Simulation summary

At the r2SCAN level, ScMnCuSi<sub>2</sub> in I-4m2 shows a log-log slope of magnetic moment versus volume of 0.78 and a bulk modulus under hydrostatic loading of 114 GPa.
According to r2SCAN, Pd4CuAl in C2/m has a zz component of the Cu electric-field-gradient tensor in its principal axis system of 1.13 ×10²¹ V/m², a copper electric field gradient (EFG) asymmetry parameter of 0.26, an abs(C<sub>Q</sub>) for Cu of 6.04 MHz, a Cu NQR frequency ν<sub>NQR</sub> (highest line) of 3.05 MHz, a zz component of the Al electric-field-gradient tensor in its principal axis system of -0.42 ×10²¹ V/m² and an aluminum electric field gradient (EFG) asymmetry parameter of 0.18.